We ran r²SCAN+rVV10 on the reaction O-Fe(iPr-amd)* + H2S → O-Fe(SH)* + HiPr-amd (co-reactant's ligand exchange; following O-H* + Fe(iPr-amd)2 → O-Fe(iPr-amd)* + HiPr-amd; the grafted Fe is bonded to one O and one OH of the surface; iPr-amd = N,N'-diisopropylacetamidinato) on SiO₂(101) surface (α-cristobalite) bearing 4.9 OH/nm² as single silanols (A = 1.63 nm² per surface cell) (remark: not checked against measurements) and found that its E_ads before reaction (negative = bound) is -0.65 eV, its reaction energy ΔE, separated reactants → separated products is 0.27 eV, its reaction energy for the lowest-energy site found, between separated reactants and separated products is 0.15 eV, its energy change from separated reactants to products still adsorbed on the surface is -1.61 eV and its desorption energy of the gaseous product is 1.88 eV. We ran HSE06-D3(BJ)//r²SCAN+rVV10 with a ωB97M-V cluster correction on the etch step (*Ge)2(*GeBr)GeBr + HF(g) → (*Ge)2(*GeBr)GeF + HBr(g) (HF replacing Br) on Br-terminated Ge(100)-(2×1) (one Br per dimer atom) (simulation cell of 1.28 nm²) (remark: not checked against measurements) and found that its adsorption energy E_ads before reaction (negative = exothermic) is -0.21 eV, its overall reaction energy (isolated reactants to isolated products) is 0.61 eV, its relative energy of the adsorbed product state (separated reactants = 0) is 0.37 eV and its desorption energy of the gas-phase product is 0.24 eV. When the etch step H2O2(g) → H2O (near the surface, with no covalent bond to it) + O (on the site's own Si and its neighbour Si), with the surface's Si-Si (the named bond) parted (the first reaction of H2O2 near the Si-Si chain bond of (*Si)(*SiH)Si(OH)2; once the site has reacted with 1 H2O) on Si(110) surface with each topmost Si atom bonded to one H atom (simulation cell of 1.25 nm²) is calculated with rev-vdW-DF2//r²SCAN+rVV10 (remark: not checked against measurements), the adsorption energy E_ads before reaction (negative = exothermic) is -0.57 eV and the relative energy of the product (separated reactants = 0) is -5.17 eV. We ran HSE06-D3(BJ)//r²SCAN+rVV10 on the reaction Ga(CH3)3(g) → Ga(CH3)2* + CH3* (dissociative adsorption; Ga(CH3)2 goes to the As atom and CH3 to the Ga atom) at two bonded surface atoms (bare Ga and bare As) on clean In0.5Ga0.5As(110) (1.46 nm² cell) (remark: not checked against measurements; one random arrangement of the alloy) and found that its E_ads before reaction (negative = bound) is -1.20 eV and its product energy referenced to the separated reactants is -1.56 eV. We ran HSE06-D3(BJ)//r²SCAN+rVV10 with a ωB97M-V cluster correction on the reaction Ga-N-H* + BCl3 → Ga-N-BCl2* + HCl (next cycle's ligand exchange; following N-H* + GaMe3 → N-GaMe2* + CH4 and then N-GaMe2* + NH3 → N-GaMe(NH2)* + CH4 and then N-GaMe(NH2)* + NH3 → N-Ga(NH2)2* + CH4; the grafted Ga is bonded to one N and one NH2 of the surface) on β-Si3N4(0001) with 6.0 NH2 and 6.0 NH per nm² (1.50 nm² cell) (remark: not checked against measurements) and found that its adsorption energy E_ads of the reactant (negative = exothermic) is -2.28 eV, its overall reaction energy ΔE (isolated reactants → isolated products) is -0.79 eV, its relative energy of the adsorbed product state before desorption (separated reactants = 0) is -1.40 eV and its desorption energy of the gas-phase product is 0.62 eV. We ran HSE06-D3(BJ)//r²SCAN+rVV10 on the reaction AsH2C(CH3)3(g) + CH3* → AsHC(CH3)3* + CH4(g) (exchange with a surface group; the molecule's H atom bonds to the surface group's C atom, and the rest of the molecule stays on the surface) at a surface In atom on InP(111)A-2×2, otherwise clean (H on an adjacent P, 1.80 nm² surface cell) (remark: not checked against measurements) and found that its E_ads before reaction (negative = bound) is -1.04 eV, its reaction energy ΔE, separated reactants → separated products is -1.38 eV, its energy change from separated reactants to products still adsorbed on the surface is -1.61 eV and its desorption energy of the gaseous product is 0.23 eV. We ran rev-vdW-DF2//r²SCAN+rVV10 on the etch step SF4(g) → F (on 1 Ti) + SF3 (on 1 O) (SF4 breaking its S-F bond) on clean (101) surface of TiO₂ (anatase, I4_1/amd) (simulation cell of 1.16 nm²) (remark: not checked against measurements; the adsorbed state has already changed a bond) and found that its adsorption energy E_ads before reaction (negative = exothermic) is -0.95 eV.